Calculated properties

At the transition-state theory on r2SCAN+rVV10 level, the reaction O-H* + Hf(NMe2)4 → O-Hf(NMe2)3* + HNMe2 (Hf(NMe2)4 = tetrakis(dimethylamido)hafnium) at a full inhibitor layer of butanoic acid (bound by nPrCOOH + OH* → C4H7O2* + H2O; 5.0 per nm²), less one molecule per cell, on amorphous HfO2 with 6.7 OH per nm² (1.19 nm² cell, gas at 10 Pa) (remark: not checked against measurements; a surface atom is drawn up, over an unknown barrier; an unconfirmed saddle; one patch of a glass that a learned potential made; the top may be a constrained point on the way into the layer; with estimated vibrations) shows an Arrhenius activation energy of the surface reaction starting from the adsorbed state at 250 °C of 1.21 eV, a log₁₀ of the Arrhenius prefactor for the surface reaction starting from the adsorbed state, in s⁻¹, at 250 °C of 9.2, a log k (base 10, k in s⁻¹) for the surface reaction from the adsorbed state at 250 °C of -2.4, a log10(k_rev/s⁻¹) at 250 °C of 5.0 and a lg of the reactive collision probability at the surface at 250 °C of -14.3.